First-principles data

| compound | system | functional | remark | result |
|---|---|---|---|---|
| a free-standing (001) film of 6 cation layers cut from monoclinic (P21/c) Hf0.5Zr0.5O2 | Hf and Zr in alternate planes, 2×1 cell, bare, doped with 2 Nd for Hf and 1 O vacancy per 53 Å² cell, dopants in the outermost cation layer at the face with the lower vacuum level before doping | r²SCAN+rVV10 | not checked against measurements; includes a lasting rearrangement of the host | Nd dopant solution energy vs. hexagonal Nd2O3 taken in and monoclinic HfO2 expelled -0.547 eV per Nd; dopant-induced change in the vacuum energy difference across the slab (surface with higher E_vac before doping minus the opposite surface) 1.43 eV |
| free-standing TiO2(110) thin film (rutile, P42/mnm, 6 cation layers) | 2×1 lateral cell (38 Å²), no adsorbates, 2 substitutional Nd at Ti sites and 1 V_O, dopants in the subsurface cation layer | r²SCAN+rVV10 | not checked against measurements | solution energy (taking up hexagonal Nd2O3 and giving off rutile TiO2) 0.604 eV per Nd; dopant-induced shift in the vacuum-level step ΔE_vac (dopant side minus far side) 0.17 eV |